calcite-type ScBO3 by hybrid DFT (HSE06) -> computed band gap 6.3 eV
NiPt3Zn2H2 (P-3m1) by DFT (r2SCAN) -> density 14.39 g/cm³, energy above competing phases 165 meV/atom, cohesive energy 3.83 eV/atom, states at Fermi level 0.36 per eV per atom
Mg2VO3 (P-3m1, no. 164), temperature: 300 by Boltzmann equation in PET-OMat, on a structure that the potential relaxed and DFT didn't -> share of the lattice thermal conductivity that is tunnelling between modes at 300 K by the Boltzmann equation in a learned potential 1.60 %, share of the heat-carrying phonons' scattering that is by four-phonon collisions at 300 K by the Boltzmann equation in a learned potential 11.0 %, free path beyond which half of the heat is carried at 300 K by the Boltzmann equation in a learned potential 18.2 nm, lattice thermal conductivity along a at 300 K by the Boltzmann equation in a learned potential 22.29 W/(m K), lattice thermal conductivity along b at 300 K by the Boltzmann equation in a learned potential 22.29 W/(m K), lattice thermal conductivity along c at 300 K by the Boltzmann equation in a learned potential 17.80 W/(m K)
ScInGa2S6 (P31, no. 144) by DFT (r2SCAN) -> net moment 0.0 μB per atom
Ni7GeO12 (C2) by r2SCAN+U -> density 5.60 g/cm³, energy above competing phases 92 meV/atom
PtSnS (Pbca, no. 61), temperature: 300 by Boltzmann equation in PET-MAD, on a structure that the potential relaxed and DFT didn't -> mean lattice thermal conductivity at 300 K by the Boltzmann equation in a learned potential 13.91 W/(m K), lattice thermal conductivity in its best direction at 300 K by the Boltzmann equation in a learned potential 17.33 W/(m K), lattice thermal conductivity in its worst direction at 300 K by the Boltzmann equation in a learned potential 9.28 W/(m K), ratio of the best direction's lattice thermal conductivity to the worst's at 300 K by the Boltzmann equation in a learned potential 1.87, mean lattice thermal conductivity with one isotope of each element at 300 K by the Boltzmann equation in a learned potential 14.47 W/(m K), mean width of the phonons, as a share of their frequency, at 300 K by the Boltzmann equation in a learned potential 0.34 %
BeWN2 (P63mc, no. 186) by r2SCAN+rVV10 -> density 10.40 g/cm³, energy above competing phases -96 meV/atom, cohesive energy 6.44 eV/atom
In3Ga3As2P4 (I-42d, no. 122) by hybrid DFT (HSE06) -> computed band gap 1.5 eV
BeGe4O9 (P21/m, no. 11) by DFT (r2SCAN) -> density 5.71 g/cm³, energy above competing phases 26 meV/atom, cohesive energy 5.17 eV/atom
Sm6CrO12 (R-3, no. 148) by DFT (r2SCAN) -> energy of formation -3.3 eV per atom
CdZnSiSe4 (I-4, no. 82) by DFT (r2SCAN) -> density 4.97 g/cm³, energy above competing phases 12 meV/atom, cohesive energy 3.15 eV/atom
Tc4C (R-3m, no. 166) by DFT (r2SCAN) -> net moment 0.0 μB per atom
BeB2O4 (I-42d, no. 122) by DD-r2SCANH -> computed band gap 11.7 eV
ScMnCo2Si2 (P21/m, no. 11) by DFT (r2SCAN) -> density 5.73 g/cm³, energy above competing phases 34 meV/atom, cohesive energy 4.94 eV/atom, states at Fermi level 0.17 per eV per atom
TiV2B4 (Immm) by DFT (r2SCAN) -> bulk modulus 277 GPa
Ta2VCo20B6 (Fm-3m, no. 225) by DFT (r2SCAN) -> volume 10 Å³ per atom